When ordered In<sub>0.5</sub>Ga<sub>0.5</sub>Se (space group P-6m2, no. 187) ((0001) biaxial strain, ε = -0.8%) is calculated with r2SCAN+D3(BJ), the mean electron effective mass is 0.13 m_e.
We ran DFT-PBE on InB<sub>3</sub>N<sub>4</sub> (space group P-43m, no. 215) and found that its mean electron effective mass is 0.89 m_e.
We ran DFT-PBE on SnSi<sub>5</sub>C<sub>6</sub> (space group P3m1, no. 156) and found that its mean electron effective mass is 0.46 m_e.
When thallium arsenic selenide (space group R3m, no. 160) (lattice fixed to that of Tl<sub>3</sub>AsS<sub>3</sub>) is calculated with DFT-PBE, the mean electron effective mass is 0.23 m_e.
We ran DFT-PBE on ordered In<sub>0.5</sub>Al<sub>0.5</sub>P (space group P3m1, no. 156) (remark: doubtful) and found that its mean electron effective mass is 0.38 m_e.
When Sr<sub>3</sub>Si<sub>2</sub>P<sub>4</sub> (space group C2/c, no. 15) is calculated with DFT-r2SCAN, the mean electron effective mass is 0.41 m_e.
We ran DFT-PBEsol on ordered Ge<sub>1.5</sub>Si<sub>1.5</sub>N<sub>4</sub> (space group C2, no. 5) ((010) biaxial strain, ε = +1%) and found that its mean electron effective mass is 0.36 m_e.
We ran DFT-PBEsol on InGaSTe (space group Pmn2<sub>1</sub>, no. 31) (under uniaxial strain of +1.5% in the [100] direction) and found that its mean electron effective mass is 0.23 m_e.
When Mg<sub>2</sub>Cd<sub>2</sub>SiGeO<sub>8</sub> (space group Imm2, no. 44) is calculated with DFT-PBEsol, the mean electron effective mass is 0.27 m_e.
We ran DFT-PBE on ordered In<sub>0.25</sub>Al<sub>0.75</sub>Sb (space group Amm2, no. 38) (under uniaxial strain of +1% in the [001] direction) and found that its mean electron effective mass is 0.05 m_e.
When Al<sub>5</sub>InWO<sub>12</sub> (aluminum indium tungsten oxide) (space group P1, no. 1) ((001) plane strained biaxially by +1%, remaining dimensions unchanged) is calculated with DFT-PBE, the mean electron effective mass is 2.98 m_e.
We ran DFT-PBE on titanium orthosilicate (space group F-43m, no. 216) and found that its mean electron effective mass is 3.84 m_e.
We ran DFT (LDA) on lanthanum yttrium oxide (space group R-3c, no. 167) and found that its mean electron effective mass is 0.65 m_e.
When cubic lithium bismuthide (space group Fm-3m, no. 225) is calculated with DFT-r2SCAN, the mean electron effective mass is 0.34 m_e.
When BaLaGaO<sub>4</sub> (barium lanthanum gallium oxide) (space group I4mm, no. 107) is calculated with PW91, the mean electron effective mass is 0.69 m_e.
We ran rev-vdW-DF2 on ScBN<sub>2</sub> (space group Pmm2, no. 25) and found that its mean electron effective mass is 0.53 m_e.